HgFeRh$_{4}$Al$_{2}$ (space group P4/mmm) by MACE-MPA-0 (machine-learned potential) → bulk modulus 188 GPa
GaBiV2O8 (space group P-1) by PBEsol → mean electron mass 2.03 electron masses
Co8NiAg (space group P3m1) by EAM (force field) (remark: without LO-TO splitting) → top optical phonon 315 cm⁻¹
Hf$_{3}$Pt (space group Pm$\bar{3}$n) by r²SCAN → Poisson's ratio (Hill average) 0.393, longitudinal speed of sound in a polycrystal 3.578 km/s, transverse speed of sound in a polycrystal 1.501 km/s, elastic Debye temperature 187.9 K
Hf$_{5}$Zn$_{4}$Al (space group P4/mmm) by r²SCAN → volume 17.8 Å³ per atom
calcium hexafluorotitanate (space group Fm$\bar{3}$m) by HSE06 (remark: doubtful) → hole mass (harmonic mean over directions) 4.651 m_e
SnHg$_{2}$Zn$_{2}$Se$_{5}$ (space group R3m) by PBEsol → volume 27.3 Å³ per atom
L10 NiPt (space group P4/mmm) by r2SCAN-L → computed band gap 0.00 eV [measured: Pt0.5Ni0.5 (alloy, disordered fcc, Fm-3m): band gap = 0 eV (a metal, no gap)]
okayamalite (Ca$_{2}$B$_{2}$SiO$_{7}$) by G0W0+BSE → refractive index at 589 nm with excitons 1.759
TaCr$_{2}$Co$_{5}$ (space group Cmmm) by SevenNet-0 (machine-learned potential) → volume 11.7 Å³ per atom
Pb$_{4}$SnS$_{3}$Se$_{2}$ (space group I4/mmm), +3.6% biaxial strain in the (110) plane, other dimensions held by PBEsol → computed band gap 0.16 eV
In$_{3}$Al$_{2}$As$_{4}$Sb (space group R3m) by r2SCAN+D3(BJ) → hole mass (harmonic mean over directions) 0.132 m_e